Computed values

Q: What does DFT (LDA) give for Cd5ZnS4Se2 in Cm?
A: The directionally averaged hole effective mass (harmonic mean) is 0.221 m_0.

Q: What does hybrid DFT (HSE06) give for monoclinic Sr$_4$Br$_3$Cl$_5$ in Pm, no. 6 ([100]–[010] shear strain: +1.8%)?
A: The calculated electronic band gap is 6.2 eV.

Task: estimate the DFT (r2SCAN) result for tetragonal Zn$_2$GeO$_4$ in I-42m, no. 121.
Answer: softest optical mode frequency at q = 0 (negative if unstable) 139.1 cm-1, ε$_∞$ (isotropic average) 3.350, polarization-averaged long-wavelength refractive index 1.830 and double refraction (n$_e$ − n$_o$) 0.014
Experiment gives Zn2GeO4 (hexagonal, R-3) a refractive index of 1.769 (at 589 nm, in the basal plane).

Q: What does DFT (r2SCAN) give for tetragonal In$_3$MgBa in I-4m2, no. 119?
A: The softest optical mode frequency at q = 0 (negative if unstable) is 48.69 cm-1.

Q: What does OFR2 give for trigonal Al$_4$N$_3$P in P3m1, no. 156 (under 12 GPa pressure)?
A: The volume is 12 Å^3/atom.

Task: estimate the HSEsol+SOC result for Zn7S6Se in R3m.
Answer: calculated E$_g$^dir 2.478 eV

Q: What does hybrid DFT (HSE06) give for cubic AlYF$_6$ in Fm-3m, no. 225?
A: The D$_{calc}$ is 3.037 g cm⁻³, the nearest-neighbor distance averaged over all atoms is 1.853 Å, the a-axis length is 7.951 Å and the avg. NN distance at the Al site (6 neighbors) is 1.808 Å.

Task: estimate the SevenNet-0 (machine-learned potential) result for tetragonal Mn$_2$Au$_3$ in I4/mmm, no. 139 (remark: not the ground state).
Answer: bulk modulus B 112 GPa

Task: estimate the DFT (r2SCAN) result for zinc-blende ZnTe.
Answer: a-axis length 6.114 Å, D$_{calc}$ 5.609 g cm⁻³, nearest-neighbor distance averaged over all atoms 2.647 Å, shortest Te nearest-neighbour distance 2.647 Å and first-shell Te bond distance (max.) 2.647 Å
Experimentally, it has a = 6.088 Å and a density of 5.636 g/cm³ (300 K).

Q: What does MACE-MPA-0 (machine-learned potential) give for orthorhombic TiPtGeSi in Pmn2$_1$, no. 31 (remark: without LO-TO splitting)?
A: The highest Γ-point phonon frequency is 298 cm-1.

Task: estimate the PET-MAD-S 1.6 (machine-learned potential) result for tetragonal Sr$_2$Si$_3$Al$_5$ in P-4m2, no. 115.
Answer: volume 21 Å^3/atom

Task: estimate the hybrid DFT (HSE06) result for Hf3Si2 in P4/mbm (-1% biaxial strain in the (001) plane).
Answer: calculated electronic band gap 0.0 eV